We ran r2SCAN meta-GGA on Mg7In (I4/mmm) and found that its mean Bader basin volume (Mg) is 17.7 Å³ and its mean Bader basin volume (In) is 56.0 Å³.